[RPBE + defect scattering theory] NiAl (nickel monoaluminide) in Pm-3m, no. 221, Co replacing Ni (remark: not checked against measurements; it's magnetic in only some functionals): Δρ_0/c in the dilute limit = 1.62 μΩ cm per at.%
[PBEsol on rescaled r2SCAN geometries] CuAl2 in I4/mcm, interstitial F, most stable site, F next to 2 Al, F taken from F2 gas (remark: not checked against measurements): heat of solution without zero-point correction = -2.88 eV, heat of solution with the ZPE correction calculated in r2SCAN = -2.85 eV
[transition-state theory on r2SCAN+rVV10] W(110) (clean surface), bis(ethylbenzene)molybdenum adsorbed on a full inhibitor layer of ethanol (bound by EtOH → C2H5O* + ½ H2; 6.7 per nm²), supercell area 1.48 nm², p_gas = 10 Pa (remark: not checked against measurements; with estimated vibrations): log10 θ_eq of the intact molecule at 250 °C, neglecting reactions = -8.4
[rev-vdW-DF2] C adatom on Ir(111) precovered with 3.9 CH per nm², in-plane cell area 1.03 nm² (remark: this method missed its lab check on clean surfaces): formation energy relative to CH4(g) and H2(g) = 1.72 eV, coverage-induced change in adsorption energy from the clean surface (positive if weaker) = 0.34 eV
[rev-vdW-DF2] SiH3SiH2SiH2(ads) → SiH2SiH2(ads) + SiH3(ads) on Mo3Si(110) with Si termination (remark: not checked against measurements; an adsorbate has partly split): reaction energy relative to isolated adsorbed species, without coadsorbate interactions = -1.05 eV
[harmonic transition-state theory on rev-vdW-DF2] SiH4* dissociation to SiH3* + H* on Si/Ru(0001) with 11.8 Si atoms/nm², in-plane cell area 1.02 nm² (remark: this method missed its lab check on clean surfaces' barriers; the layer has a lower arrangement that the search missed): log10 of the reactive sticking coefficient at 300 °C = -2.1
[optB88-vdW//rev-vdW-DF2] NHNH/β-Mo2N(001) (mixed Mo/N termination) (remark: the same calculation in rev-vdW-DF2 missed its lab check): binding energy to the surface (negative if bound) = -3.58 eV, formation energy relative to NH3(g) and H2(g) = -0.40 eV
[DFT (r2SCAN)] amorphous Ga-Zn oxide (Ga:Zn = 1:2), O atom (bonded to 2 Ga and 1 Zn; 2.75 Å from the defect) (the higher in shift of 2 such) at an O vacancy (charge +2; the missing O was bonded to 1 Ga and 2 Zn; nearest metals Zn at 2.1 Å, Ga at 2.5 Å, Zn at 2.5 Å, Ga at 2.6 Å and Ga at 3.7 Å) (remark: not checked against measurements; a learned potential made the glass; without the cell's charged background, about 0.2 eV higher per unit of positive charge; with the core hole its sign may differ): initial-state O 1s core-level shift (CLS) from the mean O binding energy in the defect-free film = 0.43 eV, initial-state chemical shift of the O 1s XPS binding energy from the same atom's defect-free value = 0.20 eV
[HSE06 on r2SCAN geometries] non-crystalline Ga-Zn oxide of metal composition Ga:Zn = 1:1, Zn atom (bonded to 5 O; 3.95 Å from the defect) at an O vacancy (charge 0; the missing O was bonded to 1 Ga and 3 Zn; nearest metals Zn at 1.5 Å, Ga at 1.7 Å, Zn at 1.8 Å, Zn at 2.5 Å and Ga at 3.3 Å) (remark: such values missed their lab check; a learned potential made the glass): ⁶⁷Zn quadrupolar coupling constant C_Q = -10.3 MHz
[CCSD(T)//ωB97X-D3(BJ)] the gas-phase protolysis SiH(CH3)3 + HI → SiHI(CH3)2 + CH4 (remark: the same calculation in ωB97M-V missed its lab check on activation energies; its basis overbinds saddles with such heavy atoms, so the barrier is probably too low): enthalpic barrier at 298 K from infinitely separated reactants along the singlet reaction path = 144.0 kJ mol⁻¹
[HSE06 on r2SCAN geometries] single Ru atom inserted into an amorphous SiN:H network with 20 at.% H, charge state 0, averaged over the lowest-energy site in each cell (remark: not checked against measurements; the glass is a bond-switching model; the glass settled further in some cells): solution energy with a gas-phase Ru atom as reference = -3.63 eV
[r2SCAN+rVV10] individual Sn atom on a free-standing 1H-WS2 monolayer in which O occupies one S site of the upper S plane, relaxed adsorption geometry, approach from above, periodic sheet of 81 atoms: ε_HOMO relative to E_vac on the atom's side = -4.31 eV, ε_LUMO relative to E_vac on the atom's side = -3.97 eV
[r2SCAN+rVV10] tetragonal (P42/nmc) Hf0.5Zr0.5O2 with Y on 12.5% of the cation sites and compensating vacancies on 3.12% of the O sites, clamped to the polar phase's (111) plane at -2% biaxial strain, in its own lowest orientation, one quasi-random Hf14Zr14Y4O62 cell: average Bader charge of Y = 2.26 e, average Bader charge of Hf = 2.73 e, average Bader charge of Zr = 2.69 e, average Bader charge of O = -1.37 e
[DFT (r2SCAN)] non-crystalline In-Ga oxide of metal composition In:Ga = 1:2, Ga atom (bonded to 5 O; 3.18 Å from the defect) at an O vacancy holding two H (charge 0; as two H on metals; the missing O was bonded to 1 In and 2 Ga; nearest metals Ga at 1.9 Å, In at 2.4 Å, In at 3.1 Å, Ga at 3.3 Å and Ga at 3.4 Å) (remark: such values missed their lab check; a learned potential made the glass; includes a lasting rearrangement of the glass): ⁷¹Ga NMR quadrupolar coupling parameter C_Q = -18.9 MHz, asymmetry η_Q of the quadrupole coupling tensor = 0.38
[scalar-relativistic r2SCAN] neutral Mn atom interacting with a neutral Ru atom in vacuum, μ < 0 if Ru is δ−, lowest-energy electronic solution found: dipole moment at a separation of 0.25 Å = -0.62 D, dipole moment at a separation of 0.3 Å = 0.93 D, dipole moment at a separation of 0.35 Å = 0.45 D, dipole moment at a separation of 0.4 Å = 0.10 D, dipole moment at a separation of 0.45 Å = 0.03 D, dipole moment at a separation of 0.5 Å = 0.39 D
[DD-PBE0 on HSE06 geometries] 4H-silicon carbide in P6_3mc, no. 186, Si vacancy next to Mg replacing Si, 4H polytype, charge +1, spin 3/2, on the quasi-cubic site of Si and the quasi-cubic site of Si, about C1 symmetry, nucleus: Mg with 4 C at 2.10 to 2.49 Å, part of the defect, 3.6 Å from the atom with the most spin (remark: a state with opposed spins is lower; the ground state is unsure; the isotropic part lacks core polarization): isotropic HFCC of magnesium-25 = 2.88 MHz, axial component b of the ²⁵Mg hyperfine tensor (A_∥ = A_iso + 2b) = -0.97 MHz
[r2SCAN on HSE06 geometries] monoclinic zirconium dioxide, Ti replacing Zr, q = +2, S = 1, approximate C1 symmetry (remark: a lower, rearranged state exists): sum of O atomic spin populations = 2.12 electrons, sum of Ti atomic spin populations = -0.06 electrons, sum of Zr atomic spin populations = -0.06 electrons
[transition-state theory on CCSD(T)//PBE0-D3(BJ)] the gas-phase reaction WOCl4 + H2O → WOCl3(OH) + HCl (remark: not checked against measurements; the barrier from the reactants' complex may be much higher): log10 of the pseudo-first-order rate coefficient (s⁻¹) at 200 °C under 100 Pa of the co-reactant = 0.4, log10 of the pseudo-first-order rate coefficient (s⁻¹) at 300 °C under 100 Pa of the co-reactant = 0.8, log10 of the pseudo-first-order rate coefficient (s⁻¹) at 400 °C under 100 Pa of the co-reactant = 1.2
[PBEsol ΔSCF on r2SCAN+rVV10 geometries] Si-terminated bare CoSi2(111) surface (outermost trilayer Si-Co-Si), N atom (bonded to N and O) of intact adsorbed N2O, surface coverage 0.91 nm⁻² (remark: its lab check passed, but had no case like this; at best metastable, as a reacted form is lower): N 1s BE (vs. E_F, one-point calibration to experiment) = 399.65 eV
[DFT-LDA] Y-substituted wurtzite AlN (8.33% of all cation sites) with neighboring c-plane cation layers filled one by one, Al44Y4N48 supercell, cell shape and volume relaxed to zero stress: static relative permittivity ε_r normal to c at constant strain = 8.92, ε_∥(0) for E ∥ c at fixed strain = 10.21
[r2SCAN+rVV10] Si(100)-(2×1):Cl with one Cl on each dimer atom, etch step (*Ge)2SiCl2 + Cl2(g) → (*Ge)SiCl3 + *GeCl (Cl2 breaking the Si-Ge back bond; once the site has reacted with 1 Cl2; Ge in place of three of the site's Si neighbours), surface area of 1.18 nm² per cell (remark: not checked against measurements; includes the strain of a crowded layer): adsorption energy before reaction (negative if bound) = -0.23 eV, reaction energy ΔE_r from the isolated reactants to the product = -2.54 eV
[r2SCAN-D4//ωB97X-D3(BJ)] electron-impact dissociative attachment of GeCl3(OSiH3) gas forming GeCl2(OSiH3) and Cl⁻ (remark: not checked against measurements): thermochemical onset at 0 K = 0.22 eV
[DFT (r2SCAN)] Cu (copper) in Fm-3m, no. 225, (111) cleavage through a layer of substitutional Zn on Cu sites, Γ_Zn = 4.52 nm⁻² (1 per 4 primitive 2D cells), cell charge q = 0, cleaved between atomic planes spaced by 2.06 Å (remark: not checked against measurements): change in work of separation per Zn solute atom vs. the undoped crystal, without surface relaxation = -0.25 eV, critical cleavage stress σ_c for rigid separation = 20.9 GPa, relative change in cohesive strength (peak traction) vs. the pure crystal = -5.8 %
[r2SCAN+rVV10] amorphous HfSiO4, reaction Hf-O + NH3 → Hf-NH2 + H-O of one molecule with one Hf-O bond, at one 2.11 Å bond picked as typical, with the attacked Hf bonded to 6 O, and the leaving O to 1 Si and 2 Hf at angles of 92° and 135° to the bond (remark: a learned potential made the glass): ZPE(pre-reaction complex) − ZPE(free molecule) − ZPE(empty glass) = 0.18 eV